transition state for O diffusion into Sc-terminated ScSi(010), axes c < a < b, the most weakly bound atom of an adsorbed layer of 10.3 O atoms/nm² (6 per cell), with the others left on the surface, between its most stable site on the surface and that up to 2.15 Å deep by rev-vdW-DF2 (remark: the saddle leads to a state with another adatom moved) => largest displacement of a host atom (in the cell, from all its O atoms together) 1.11 Å, strain energy of the host lattice (in the cell, from all its O atoms together) 3.53 eV
subsurface H_i beneath Si/Ti-terminated Ti$_5$Si$_3$(0001), H: 2.1 at./nm², strongest-binding site ≤ 2.15 Å deep by rev-vdW-DF2 => largest displacement of a host atom 0.04 Å, strain energy of the host lattice 0.01 eV
first-order saddle point for Cl diffusion into the Si-terminated tetragonal MoSi$_2$(112) surface, 1.2 × 10¹⁴ Cl atoms/cm², between the preferred subsurface site in the top 2.15 Å and the preferred site 2.15–4.3 Å deep by rev-vdW-DF2 (remark: the saddle leads to a state with a displaced host atom) => largest displacement of a host atom 1.25 Å, strain energy of the host lattice 5.00 eV